Calculated properties

| formula | space group | method | calculated DD-RSH-CAM E_g(min. direct) − E_g(fundamental) [eV] |
|---|---|---|---|
| B2 In1 O6 Sc1 | R-3, #148 | DD-RSH-CAM with spin-orbit coupling | 0.30 |
| potassium monoxide | P42/mnm, #136 | DD-RSH-CAM | 0.09 |
| Mg3As2 | Ia-3 | DD-RSH-CAM with spin-orbit coupling | 0.00 |
| Br1 O6 Si3 | C2/m, #12 | DD-RSH-CAM with spin-orbit coupling | 0.00 |
| H1 N1 O3 Si2 | R3m, #160 | DD-RSH-CAM | 0.20 |
| calcium orthosilicate | P-3m1, #164 | DD-RSH-CAM | 0.00 |
| sinhalite (MgAlBO4) | - | DD-RSH-CAM | 0.07 |
| BaCl2 | R-3m | DD-RSH-CAM with spin-orbit coupling | 0.00 |
| Ge2 Mg2 O6 | C2, #5 | DD-RSH-CAM with spin-orbit coupling | 0.00 |
| magnesium selenide | I41md, #109 | DD-RSH-CAM with spin-orbit coupling | 0.32 |
| Cd3 Te4 Tl2 | P-4m2, #115 | DD-RSH-CAM with spin-orbit coupling | 0.16 |
| perovskite sodium metaantimonate | Pnma, #62 | DD-RSH-CAM with spin-orbit coupling | 0.00 |
| Al2 O8 P2 | Imm2, #44 | DD-RSH-CAM | 0.08 |
| phosphorus(V) oxide | Fdd2, #43 | DD-RSH-CAM | 0.00 |
| post-aragonite strontium carbonate | Pmmn, #59 | DD-RSH-CAM with spin-orbit coupling | 0.12 |
| As2 O8 Rb3 Y1 | P-3m1, #164 | DD-RSH-CAM with spin-orbit coupling | 0.11 |